Simulation summary

rhombohedral LaFeO$_3$ (space group R$\bar{3}$c, #167) (-3% uniaxial strain along [0001], other dimensions held) was studied in GGA-PBEsol (remark: doubtful), where its strain energy equals 8.950 meV/atom and its uniaxial stress (+ tensile, − compressive) equals -9.025 GPa.
orthorhombic ZnGa$_2$SnN$_4$ (space group Pmm2, #25) was studied in GGA-PBEsol, where its formation energy equals -0.26 eV atom⁻¹.